Simulation summary

compound	case	theory	remark	Arrhenius activation energy of the reaction from the adsorbed state at 250 °C [eV]	log10(k/s⁻¹) from the adsorbed state at 250 °C	decadic logarithm of the reaction probability per incident molecule at 250 °C
methylated amorphous SiO2 (a model of SiOCH), with 2.8 Si-CH3 and 1.4 OH per nm², carrying the product of O-H* + Ru(PhEt)(Et-chd) → O-Ru(PhEt)(Et-chd·H)*	reaction Ru(PhEt)(Et-chd·H)* + H2 → Ru(Et-chd·H)(H2)* + PhEt (with further changes of bonds), surface cell area 1.45 nm², p = 10 Pa	transition-state theory on HSE06-D3(BJ)//r²SCAN+rVV10	not checked against measurements; a lower path may exist; a structure isn't fully relaxed; an unconfirmed saddle; one patch of a glass that a learned potential made; the saddle may be that of another motion; the slab may have a lower form; with estimated vibrations	1.06	-0.5	-12.4